DFT results

compound & space group & system & theory & remark & result \\
\hline
NbAu3 & Pmmn & - & r2SCAN-L & doubtful: it includes the strain energy of another functional's geometry & ΔE$_{f}$ -0.01 eV per atom \\
rhombohedral Al1 H6 Ni1 & R-3 & - & PET-OMat-S (machine-learned potential) & without LO-TO splitting & highest optical phonon frequency at Γ 1941 1/cm \\
tetragonal Cu2 Nb3 & I4/mmm & - & MS1 & - & density of states N(E) averaged over approximately E$_{F}$ ± 0.4 eV 0.582 states/eV per atom \\
monoclinic C1 N2 Ti6 Zr3 & C2/m & - & PET-MAD-S 1.6 (machine-learned potential) & - & lowest q = 0 optical phonon frequency ν$_{opt}$ (minus sign if imaginary) 135.4 1/cm \\
orthorhombic Al3 As1 N1 P1 & Imm2 & -1% uniaxial strain along [010] & vdW-DF-C09 & - & cell volume per atom 17.4 Å³ per atom \\
monoclinic Cs2 O4 Pb1 Zn2 & C2/m & - & DFT-HSE06 & - & theoretical minimum direct energy gap 2.993 eV \\
monoclinic Hf1 Pt1 Se6 Sn1 & Cm & - & DFT-r2SCAN & - & electron effective mass 0.79 m0 \\
hexagonal Co1 N2 W1 & P6$_{3}$mc & - & PET-OMat-S (machine-learned potential) & not the ground state & cell volume per atom 10.4 Å³ per atom \\